r2SCAN with semicore states run on amorphous ternary oxide containing gallium and zinc in a mole ratio of 5 to 1, Ga atom (bonded to 4 O at 1.80 to 1.93 Å), quenched structure 6, no defects (remark: such values missed their lab check; a learned potential made the glass) finished: ⁷¹Ga quadrupolar coupling constant C_Q = -26.4 MHz
r2SCAN run on amorphous ternary oxide containing indium and gallium in a mole ratio of 1 to 5, Ga atom (bonded to 4 O; 3.22 Å from the defect) at an O vacancy (charge 0; the missing O was bonded to 1 In and 2 Ga; nearest metals Ga at 1.5 Å, In at 1.8 Å, Ga at 2.3 Å, Ga at 3.2 Å and Ga at 3.4 Å) (remark: such values missed their lab check; a learned potential made the glass) finished: ⁷¹Ga quadrupolar coupling constant C_Q = -6.8 MHz, quadrupole asymmetry parameter η = 0.56